Computed values

r²SCAN on HSE06 geometries predicts that O on C's site next to S on C's site in 4H-SiC (P63mc) (4H polytype, charge +1, spin 1/2, on the hexagonal site of C and the hexagonal site of C, about C1 symmetry, nucleus: Si with 1 O at 1.87 Å, 2 C at 1.88 to 1.89 Å, 1 Si at 2.39 Å and 1 S at 2.48 Å, 3.1 Å from the atom with the most spin) (remark: probably depends on the cell's size; sensitive to the k-mesh; rough, as it's sensitive to the k-mesh; the isotropic part lacks core polarization) has a Si-29 contact hyperfine constant of -42.3 MHz and an anisotropic ²⁹Si hyperfine constant b (A∥ = a + 2b) of -5.93 MHz. r²SCAN ΔSCF on r²SCAN+rVV10 geometries gives a surface Ga atom (bonded to 5 O; 1.7 Å below the adsorbate-free surface's top heavy atom) beside reacted B2H6 (split into B2H5 (on O) and H (on Ga)) on adsorbate-free β-Ga2O3(010) (coverage 0.73 per nm²) (remark: its lab check passed, but had no case like this; the surface is metastable, as it has a lower form; its calibration, in a metal, may not carry over; other products may be lower) a Ga 2p3/2 core-level binding energy (CLBE, from the surface's pre-adsorption vacuum level, aligned to one measured peak) of 1123.16 eV. HSE06 on r²SCAN geometries gives a Zn atom (bonded to 4 O; 3.00 Å from the defect) at interstitial H (charge +1; as a hydroxyl; nearest metals Ga at 2.5 Å, Zn at 2.6 Å, Zn at 2.7 Å, Ga at 2.8 Å and Zn at 3.0 Å) in amorphous gallium zinc oxide with an atomic Ga:Zn ratio of 1:2 (remark: such values missed their lab check; a learned potential made the glass; includes a lasting rearrangement of the glass) a nuclear quadrupole coupling constant C_Q of ⁶⁷Zn of 22.1 MHz. ωB97M-V/C-PCM//B3LYP-D4 predicts that acid hydrolysis of the V–O bond in the V2O5 cluster model VO(OH)2-OVO(OH)2 by aqueous H3O⁺ (3 further explicit waters, etchant at 1 mol/L, hydrolysis) (remark: this method missed its lab check; the change with temperature is unreliable; the metal has fewer neighbors than in many solids, so may react far more easily than its film; the metal may hold too few waters; ωB97M-V's barriers on metals are below measured ones; forms with a further bridge, which can be much lower, were left out) has a log10 of the pseudo-first-order Eyring rate constant per bond in s⁻¹ at 80 °C and 1 mol/L etchant of -0.6 and a log10 of the pseudo-first-order Eyring rate constant per bond in s⁻¹ at 160 °C and 1 mol/L etchant of -0.2. HSE06 predicts that a substitutional Ni impurity at the Sn site in rutile tin dioxide (P42/mnm) (charge -1, spin 3/2, about D2h symmetry, nucleus: O with 3 Sn at 2.06 to 2.07 Å, 4.65 Å from the atom with the most spin, mean of 2 alike) (remark: the ground state is unsure) has a ¹⁷O A-tensor eigenvalue of smallest magnitude of -1.35 MHz, an oxygen-17 hyperfine interaction tensor eigenvalue with the middle absolute value of -1.45 MHz, a largest-magnitude principal value of the ¹⁷O hyperfine tensor of -3.05 MHz and a core spin-polarisation contribution to A_iso(¹⁷O) of 0.35 MHz. r2SCAN predicts that Be_Zr in a-Ru50Zr50 (mean over sites) (remark: not checked against measurements; a learned potential made the glass; only 1 site gave a value; sites were chosen for an easy hop of the host's atom) has an E_bind to an adjacent Zr vacancy (> 0 for attraction) of -0.16 eV and a jump barrier into an adjacent zirconium vacancy of 0.23 eV. r2SCAN predicts that an O atom (bonded to 2 Ga and 1 Zn; 3.60 Å from the defect) at an O vacancy (charge +2; the missing O was bonded to 3 Ga; nearest metals Ga at 2.5 Å, Ga at 3.3 Å, Zn at 3.3 Å, Zn at 3.4 Å and Ga at 3.5 Å) in amorphous gallium zinc oxide with an atomic Ga:Zn ratio of 2:1 (remark: not checked against measurements; a learned potential made the glass; includes a lasting rearrangement of the glass; without the cell's charged background, about 0.2 eV higher per unit of positive charge; with the core hole its sign may differ) has a ΔEB(O 1s, initial state) with respect to the pristine-film O average of -0.49 eV and a defect-induced initial-state shift in the O 1s binding energy of the same atom of -0.04 eV. r²SCAN+rVV10 gives a 6-atom Co cluster on monolayer MoTe2 (lowest form found, unreacted with the surface) (remark: this method missed its lab check; an atom lies within the surface; a larger cell may hold a lower, longer shape; rests on an intact structure that is metastable against reacting with the surface) a cohesive energy per atom of the adsorbed cluster, including its bonding to the surface, vs. free atoms (positive = bound) of 2.93 eV. optB86b-vdW on r²SCAN geometries predicts that Y diffusion via vacancies in tungsten carbide (P-6m2) (on W's site, paired with a vacancy of W) (remark: not checked against measurements; may not be converged with the cell's size) has a solute–vacancy binding energy (positive = attractive) of 1.39 eV. HSE06 gives a Si vacancy with added 3 H near the interface of HfSiO4 on Si(001) (3.1 Å into the Si from interface 1, the upper (001) face of Si against HfSiO4) (remark: one site in one model; shallow levels aren't counted) a q(EF = E_VBM), Si of 1 e and a thermodynamically stable charge state for EF at the Si CBM of -1 e. r²SCAN+rVV10//rev-vdW-DF2 predicts that the reaction Ti(CH3)2Cp2* → Ti(cyclo[CCHCHCHCH])(CH3)2(Cp)* + H* on Si-terminated C54-TiSi2(111) precovered with 7.7 CH3 per nm² (1.82 nm² cell) (remark: the same calculation in rev-vdW-DF2 missed its lab check on clean surfaces' barriers; the surface itself rearranges; the clean surface was searched harder than the layer) has a difference in gas-referenced transition-state energy between the covered and clean surfaces (covered − clean) of 1.67 eV. LAK with a full core hole on r²SCAN geometries gives an O atom (neighbours Ga at 1.94 Å (which has 4 O), Zn at 1.98 Å (4 O), Ga at 1.99 Å (6 O); 2.19 Å from the defect) at an O vacancy (charge 0; the missing O was bonded to 3 Ga; nearest metals Ga at 1.6 Å, Ga at 2.5 Å, Zn at 2.6 Å, Ga at 2.6 Å and Ga at 3.3 Å) in amorphous oxide with a metal composition of In:Ga:Zn = 1:3:2 (remark: such values missed their lab check; a learned potential made the glass) a chemical shift of the O K absorption edge onset vs. the same atom with the defect absent of 0.32 eV and a ΔE_centroid (O K-edge XAS, relative to the same atom without the defect) of -0.02 eV.